YCeNa$_{2}$F$_{8}$ (I-4m2)
functional: r²SCAN+U shifted to the HSE06 gap
photon energy hν at the 1 per micron onset of direct absorption: 6.43 eV
theoretical absorption edge offset above E$_{g}$: 1.70 eV
photon energy hν at the 10 per micron onset of direct absorption: 10.35 eV
absorption coefficient at 589 nm from direct transitions: 0.00 per μm
ideal solar cell efficiency η (thickness L = 0.5 μm, direct absorption): 0.0 %